According to r2SCAN, monoclinic SrMnZrN3 (space group P2_1/m) has a closest Mn–N contact distance of 1.87 Å, a closest Zr–N contact distance of 2.10 Å and a closest Sr–N contact distance of 2.59 Å.